Calculated properties

Within r2SCAN+rVV10, TlAgZrTe3 (P21/m) is found to have a Vzz at the Tl nucleus of 6.54 ×10²¹ V/m², an electric field gradient asymmetry η at the thallium nucleus of 0.22, a Vzz at the Ag nucleus of -0.74 ×10²¹ V/m², an electric field gradient asymmetry η at the silver nucleus of 0.51, a Vzz at the Zr nucleus of -4.01 ×10²¹ V/m² and an electric field gradient asymmetry η at the zirconium nucleus of 0.20.

Within r2SCAN meta-GGA, Pt3GaSi2 (#11) is found to have a Pt 5d contribution to N(EF) in states per eV per Pt atom of 0.13, a Ga 4s contribution to N(EF) in states per eV per Ga atom of 0.060, a Ga 4p contribution to N(EF) in states per eV per Ga atom of 0.20 and a Si 3p contribution to N(EF) in states per eV per Si atom of 0.20.

Ba6Mn5O15 (#155) was studied in r2SCAN+U, where its volume equals 14.5 A^3/atom.

K3La2AcTe6 (#12) was studied in r2SCAN+rVV10 shifted to the HSE06 gap, where its static index of refraction (electronic only) equals 2.41, its high-frequency dielectric constant ε∞ equals 5.80, its 589 nm refractive index equals 2.67, its Δn(λ → ∞) equals 0.143, its refractive-index anisotropy at 589 nm equals 0.231 and its threshold energy for direct absorption of 1 per micrometer equals 2.81 eV.